crystal & symmetry & theory & result \\
\hline
C4H14Cl2N2OV & C2/c & r2SCAN+rVV10 & mean Bader charge (N) -1.14 e; mean Bader charge (H) 0.10 e; mean Bader charge (V) 1.93 e; mean Bader charge (C) 0.29 e; mean Bader charge (O) -0.84 e; mean Bader charge (Cl) -0.67 e \\
Pr3Tl & Pm-3m & r²SCAN & mean Bader charge (Pr) 0.62 e; mean Bader charge (Tl) -1.85 e \\
CaSn4 & Imma & r²SCAN & mean Bader charge (Ca) 1.36 e; mean Bader charge (Sn) -0.34 e \\
ErSeI & Pmmn & r2SCAN+rVV10 & mean Bader charge (Er) 1.90 e; mean Bader charge (Se) -1.27 e; mean Bader charge (I) -0.64 e \\
Zr5Sb3N & P6_3/mcm & r²SCAN & mean Bader charge (Zr) 1.32 e; mean Bader charge (Sb) -1.58 e; mean Bader charge (N) -1.84 e \\
RaVS3 & Cmc2_1 & r²SCAN & mean Bader charge (Ra) 1.59 e; mean Bader charge (V) 1.57 e; mean Bader charge (S) -1.05 e \\
RaEuSi4N7 & P6_3mc & r²SCAN & mean Bader charge (Ra) 1.51 e; mean Bader charge (Eu) 1.98 e; mean Bader charge (Si) 3.12 e; mean Bader charge (N) -2.28 e \\
MgCuZn11 & C2/m & r²SCAN & mean Bader charge (Mg) 1.62 e; mean Bader charge (Cu) -0.34 e; mean Bader charge (Zn) -0.12 e \\
Pr2Co3Ge5 & Ibam & r²SCAN & mean Bader charge (Pr) 1.53 e; mean Bader charge (Co) -0.35 e; mean Bader charge (Ge) -0.40 e \\
La6GaAl2 & Immm & r²SCAN & mean Bader charge (La) 0.77 e; mean Bader charge (Ga) -1.83 e; mean Bader charge (Al) -1.38 e \\
Mg2Ag3Sn & P2/m & r²SCAN & mean Bader charge (Mg) 1.57 e; mean Bader charge (Ag) -0.99 e; mean Bader charge (Sn) -0.15 e \\
MnPt9Al2 & P4/mmm & r²SCAN & mean Bader charge (Mn) 1.12 e; mean Bader charge (Pt) -0.61 e; mean Bader charge (Al) 2.18 e \\
La7Ru2Ga2 & Imm2 & r²SCAN & mean Bader charge (La) 1.02 e; mean Bader charge (Ru) -1.84 e; mean Bader charge (Ga) -1.75 e \\
PrNiSi2 & Cmcm & r²SCAN & mean Bader charge (Pr) 1.50 e; mean Bader charge (Ni) -0.80 e; mean Bader charge (Si) -0.35 e \\
HgBHS & R3m & r2SCAN+rVV10 & mean Bader charge (Hg) 0.01 e; mean Bader charge (B) 1.73 e; mean Bader charge (H) -0.60 e; mean Bader charge (S) -1.14 e \\
Mn3Pd2Pt3 & Cmmm & r²SCAN & mean Bader charge (Mn) 0.96 e; mean Bader charge (Pd) -0.39 e; mean Bader charge (Pt) -0.70 e \\